First-principles data

Q: What does r2SCAN+rVV10 give for amorphous Ta$_{0.51}$Hf$_{0.19}$Si$_{0.16}$Sr$_{0.14}$O$_{2.11}$ (remark: a learned potential made the glass)?
A: The density ρ is 6.600 g/cm^3, the E is 83.0 GPa, the ⟨CN_cation⟩ is 5.67, the average distance between bonded atoms is 2.063 Å and the formation energy is -3.20 eV per atom.

Task: estimate the r2SCAN with HSE06's shift result for amorphous Si$_{0.64}$B$_{0.24}$Al$_{0.07}$Ti$_{0.05}$O$_{1.85}$ (remark: a learned potential made the glass).
Answer: n (λ = 633 nm) 1.499

Q: What does r2SCAN+rVV10 give for amorphous Hf$_{0.67}$Ti$_{0.33}$O$_2$ (remark: a learned potential made the glass)?
A: The density ρ is 7.797 g/cm^3, the E is 146 GPa, the ⟨CN_cation⟩ is 6.24, the average distance between bonded atoms is 2.060 Å and the formation energy is -3.59 eV per atom.

Task: estimate the r2SCAN with HSE06's shift result for amorphous In$_{0.5}$Sn$_{0.29}$Mg$_{0.21}$O$_{1.54}$ (remark: a learned potential made the glass).
Answer: n (λ = 633 nm) 2.050

Q: What does HSE06 give for amorphous As$_{0.44}$Se$_{0.437}$Te$_{0.123}$ (remark: a learned potential made the glass)?
A: The computed electronic gap not counting tail states is 1.88 eV.

Q: What does HSE06 give for amorphous silicon aluminum scandium yttrium oxynitride (Al/(Si+Al+Sc+Y) = 0.29, Sc/(Si+Al+Sc+Y) = 0.2, Y/(Si+Al+Sc+Y) = 0.06, N/(N+O) = 0.06) (remark: a learned potential made the glass)?
A: The computed E$_g$ (with band tails) is 5.01 eV.

Task: estimate the r2SCAN result for amorphous Si49C40H11 at 2.428 g/cm³ (remark: a learned potential made the glass).
Answer: static dielectric constant 11.1

Task: estimate the r2SCAN+rVV10 result for amorphous Ta54Hf31Si9Al6 oxide (remark: a learned potential made the glass).
Answer: density ρ 7.373 g/cm^3, E 103 GPa, ⟨CN_cation⟩ 5.63, average distance between bonded atoms 1.980 Å and formation energy -3.22 eV per atom

Q: What does r2SCAN with HSE06's shift give for amorphous Se-As-Te (30 at.% As and 20 at.% Te, balance Se) (remark: a learned potential made the glass)?
A: The n (λ = 1550 nm) is 3.278.

Task: estimate the r2SCAN+rVV10 result for amorphous La$_{0.95}$Si$_{0.05}$O$_{1.52}$ (remark: a learned potential made the glass).
Answer: density ρ 6.090 g/cm^3, E 76.6 GPa, ⟨CN_cation⟩ 6.17, average distance between bonded atoms 2.421 Å and formation energy -3.64 eV per atom

Q: What does r2SCAN give for amorphous Se$_{0.79}$Te$_{0.1}$As$_{0.06}$Ge$_{0.05}$ (remark: a learned potential made the glass)?
A: The static dielectric constant is 11.0.

Q: What does r2SCAN with HSE06's shift give for amorphous Hf21.7Si8.8Al3.4O66.1 (remark: a learned potential made the glass)?
A: The computed Tauc gap energy E$_T$ is 5.73 eV and the n (λ = 633 nm) is 1.915.